Simulation summary

B2GP-PLYP-D3(BJ)//ωB97X-D3(BJ) predicts that the GaI + Br⁻ channel of DEA to gaseous GaBrI (remark: not checked against measurements) has a thermochemical threshold energy at 0 K of -1.56 eV.
r2SCAN+rVV10 predicts that a short-circuited MIM structure (insulator: wurtzite AlN(0001), electrodes: RhAl(110)) (8 cation planes thick, CsCl-type RhAl strained to fit the film, abrupt single-domain model, at the interface that the polarization points away from) (remark: not checked against measurements; the electrode is strained by up to 6.4%) has a distance from the film's outermost cations to the electrode's first plane of 2.58 Å, a buckling of the electrode's first plane of 0.43 Å, a Bader charge of the nearer half of the electrode of 5.01 e/nm², a mean Bader charge of the film's outermost N of -2.26 e and a greatest height of the film's N beyond its outermost cations of 0.69 Å.
RPBE + dilute-defect thermodynamics predicts that a Si vacancy (V_Si) in cubic RhSi (rhodium silicide) (P2_13) (remark: not checked against measurements) has an effective formation energy at low temperature (stoichiometric crystal) of 1.00 eV.
HSE06-D3(BJ)//r2SCAN+rVV10 gives tricarbonyl(1,3-cyclohexadiene)ruthenium adsorbed on a full inhibitor layer of acetic acid (bound by AcOH + NH2* → C2H3O2* + NH3; 4.3 per nm²) on a-Si3N4 with an areal density of 4.3 per nm² for NH2 and 4.3 per nm² for NH (1.16 nm² supercell) (remark: not checked against measurements; one patch of a glass that a learned potential made; the slab has a lower form) a molecular adsorption energy (negative if bound) of -0.75 eV.
PBE0-D3(BJ)//ωB97X-D3(BJ) gives the gas-phase reaction e + GaH → H⁺ + Ga + 2e (remark: not checked against measurements) a thermochemical threshold energy at 0 K of 16.32 eV.
DFT (r2SCAN) predicts that cubic GaAs (gallium arsenide) (F-43m) (tensile axis ∥ [100], all other σij = 0) has a shortest Ga-As distance (among the unstrained crystal's neighbours, at the highest stress) of 2.67 Å and a longest Ga-As distance (among the unstrained crystal's neighbours, at the highest stress) of 2.67 Å.
DFT (r2SCAN) gives an O atom (bonded to 3 In; 3.93 Å from the defect) at an O vacancy holding two H (charge +2; as one H on metal and a hydroxyl; the missing O was bonded to 4 In; nearest metals In at 2.0 Å, In at 2.3 Å, In at 2.4 Å, In at 2.7 Å and In at 3.6 Å) in amorphous indium gallium zinc oxide with an atomic ratio of In:Ga:Zn = 2:1:1 (remark: not checked against measurements; a learned potential made the glass; without the cell's charged background, about 0.2 eV higher per unit of positive charge; with the core hole its sign may differ) an initial-state O 1s binding-energy shift (relative to its element's mean in the defect-free film) of -0.10 eV and an initial-state O 1s binding-energy shift (relative to the same atom without the defect) of 0.24 eV.
LAK + Landauer transport gives the N-terminated rock-salt TiN(111) / bcc W(110) junction (bottom-to-top order, commensurate at 9:10 surface unit cells, ≤0.9% strain, close-packed directions aligned) (remark: the same calculation in r2SCAN missed its lab check on sharp joins of pure metals; an idealized interface) a specific resistance of 1.54 fΩ m², a mean electron reflection probability (incident from the lower TiN) of 71.2 %, a mean electron reflection probability (incident from the upper W) of 46.5 % and a Landauer conductance per area of 0.3817 ×10¹⁵ S/m².
DFT (r2SCAN) gives a defect pair of an interstitial F atom and an interstitial H atom (F_i–H_i) in alpha-quartz SiO2 (P3_221) (lowest formation energy configuration for each q) (remark: not checked against measurements) a relaxation volume (charge +1, Fermi level at the valence band top) of 8.7 Å³ and a relaxation volume (charge +1, Fermi level at the conduction band bottom) of 23.6 Å³.
RPBE//rev-vdW-DF2 gives the elementary step Mo(NH3)F2* → MoF2* + NH3* on the Mo/N termination of β-Mo2N(001) (remark: this method puts whole depositions too far uphill; the program warned about an electronic state) a reaction energy (each species adsorbed separately) of 0.13 eV.
DFT (r2SCAN) predicts that an H atom (neighbours In at 1.77 Å (which has 4 O), In at 1.97 Å (5 O); nearest O at 2.50 and 2.76 Å) at an O vacancy holding one H (charge +1; as H on metal; the missing O was bonded to 2 In and 1 Ga; nearest metals In at 1.9 Å, In at 2.1 Å, Ga at 2.6 Å, Ga at 3.1 Å and Ga at 3.3 Å) in amorphous indium gallium oxide with an atomic In:Ga ratio of 2:1 (remark: such values missed their lab check, which had only other elements; a learned potential made the glass) has a quadrupole coupling C_Q of ²H of 0.067 MHz and a field-gradient asymmetry η of 0.32.
ωB97M-V/SMD//B3LYP-D4 gives the aqueous cleavage of the Si-Si bond of Si(OH)3-SiH2OH (a cluster model of silicon) by OH⁻ (3 further explicit waters, etchant at 1 mol/L, associative path) (remark: this method missed its lab check) an electronic energy of the reactant complex relative to the separated reactants of -99.9 kJ/mol, an electronic energy of the first transition state relative to the separated reactants (Si-O forms) of -54.6 kJ/mol, an electronic energy of the first intermediate relative to the separated reactants (adduct) of -83.2 kJ/mol, an electronic energy of the second transition state relative to the separated reactants (Si-Si breaks) of -62.3 kJ/mol, an electronic energy of the second intermediate relative to the separated reactants (with the bond broken and a new group on the center) of -96.9 kJ/mol and an electronic energy of the third transition state relative to the separated reactants (H transfer) of -75.9 kJ/mol.